Computed values

Calculations on a (010) slab of HfPbPt (Cmcm) with r2SCAN+rVV10 yield a surface energy of 0.28 J/m².

With DFT-r2SCAN, we obtain for a (10-10) slab of Ba12Ni7 (R-3m) (remark: perhaps lowered by a distortion) a surface energy of 0.31 J/m².

With r2SCAN+rVV10, we obtain for the (100) surface of Sr3NTe (Pm-3m) a surface energy of 0.30 J/m².

With DFT-PBE, we obtain for a (100) slab of BaGe3Pt (I4mm) a surface energy of 0.68 J/m².

Calculations on the (10-11) surface of Ti2AlN (P63/mmc) with DFT-r2SCAN yield a surface energy of 2.14 J/m².

Calculations on the (111) surface of KH4F5 (P4/nbm) (another cut) with r2SCAN+rVV10 yield a surface energy of 0.20 J/m².

With DFT-r2SCAN, we obtain for a (100) slab of HfZr2 (C2/m) a surface energy of 1.82 J/m².

With DFT-r2SCAN, we obtain for the (21-30) surface of KIr3B2 (P6/mmm) a surface energy of 1.80 J/m².

With DFT-PBE, we obtain for a (001) slab of CsTe6Th2 (Amm2) a surface energy of 0.17 J/m².

With DFT-r2SCAN, we obtain for a (10-12) slab of GaNi2Zr (P6_3/mmc) (non-spin-polarized) a surface energy of 2.01 J/m².

Calculations on a (001) slab of scheelite-type F4LiSc with DFT-r2SCAN yield a surface energy of 0.54 J/m².

With r2SCAN+rVV10, we obtain for a (201) slab of MgSi2Yb2 (P4/mbm) a surface energy of 1.26 J/m².

Calculations on the (10-10) surface of ZnSc2Ga2O7 (P63mc) with DFT-r2SCAN yield a surface energy of 1.24 J/m².

With rev-vdW-DF2, we obtain for a (0001) slab of O2Pb (P-3m1) a surface energy of 0.14 J/m².

With DFT-r2SCAN, we obtain for a (02-21) slab of P2Pt3 (R-3m) (remark: perhaps lowered by a distortion) a surface energy of 0.76 J/m².

With DFT-r2SCAN, we obtain for a (112) slab of Al4Ba (I4/mmm) a surface energy of 0.78 J/m².